LaAlSe2 (Pmn21) was studied in r2SCAN meta-GGA, where its cell volume per atom equals 24.5 A^3/atom.